Calculated properties

- InGaZnO4 in the amorphous phase, Ga atom (bonded to 4 O; 3.79 Å from the defect) at an O vacancy holding one H (charge -1; as H on metal; the missing O was bonded to 3 In and 1 Zn; nearest metals Zn at 1.5 Å, Zn at 1.7 Å, Zn at 1.8 Å, Zn at 2.4 Å and Zn at 3.2 Å): r²SCAN (remark: not checked against measurements; a learned potential made the glass; metals trap two of the electrons, and in HSE06 such forms are almost never as stable as charge +1; includes a lasting rearrangement of the glass; without the cell's charged background, about 0.2 eV higher per unit of positive charge; with the core hole its sign may differ) Ga 1s binding energy shift in the initial-state approximation, relative to the Ga mean in the pristine film 0.09 eV, change in the atom's initial-state Ga 1s binding energy on introducing the defect 0.00 eV